{"compound": "C1 N1 Nb2", "space_group": "R-3m", "method": "r2SCAN", "density [g/cm³]": 7.942, "mean distance to the nearest neighbour [Å]": 2.201}
{"compound": "C3 Si5", "space_group": "P-43m", "method": "non-SCC DFTB (tight binding)", "lowest optical phonon at the zone centre (negative if imaginary) [cm⁻¹]": 182.6}
{"compound": "Cd1 Ge1 I4", "system": "2D sheet", "method": "PBEsol", "lowest optical phonon at the zone centre (negative if imaginary) [cm⁻¹]": 39.74}
{"compound": "Ba1 O6 Pb1 Ti2", "space_group": "P4/mmm", "method": "LDA", "remark": "doubtful: it includes the strain energy of another functional's geometry", "energy of formation [eV/atom]": -3.01}